Calculated properties

Within HSE06 on r2SCAN geometries, a Zn atom (bonded to 4 O at 1.93 to 2.10 Å) in a-InGaZnO4 at a low density of 4.75 g/cm³ (melt-quench model no. 8, without defects) (remark: such values missed their lab check; a learned potential made the glass) is found to have a quadrupole coupling C_Q of ⁶⁷Zn of 27.9 MHz.